Computed values

Task: estimate the ωB97M-V//r2SCAN+rVV10 result for the reaction Ga(C2H5)2* + F* + Zn(C2H5)2(g) → Ga(C2H5)3* + ZnF(C2H5)(g) at a top Ga atom (originally bonded to 5 F) on GaF3(01-12) surface at its five-coordinated site (cell area 2.01 nm²) (remark: not checked against measurements; a state may be metastable).
Answer: reaction energy of the ligand's uptake 0.53 eV

Task: estimate the r2SCAN+rVV10 result for the reaction Hf* + NMe3(g) → Hf(NMe3)* at a top Hf atom (originally bonded to 6 F; already out on the surface, 6.3 Å from its lattice site) on m-HfO2(-111) fluorinated to 18.3 F per nm² (for a reconstructed variant of the surface, lateral cell area 1.31 nm²) (remark: not checked against measurements; the surface has many rebuilt forms, and lower ones may exist; the surface is metastable, as it has a lower form).
Answer: reaction energy of the ligand's uptake -1.99 eV